First-principles data

HSE06 run on β-Si3N4 (space group P63/m), B on Si's site next to B on Si's site, charge -1, spin 1/2, about Cs symmetry, nucleus: Si with 4 N at 1.73 to 1.81 Å, 1.81 Å from the atom with the most spin finished: Voronoi spin population of the atom = 0.005 electrons, PAW-sphere s spin population of the atom = -0.004 electrons, p-orbital spin population in the atom's PAW sphere = -0.007 electrons, integrated d spin density inside the atomic PAW sphere = 0.007 electrons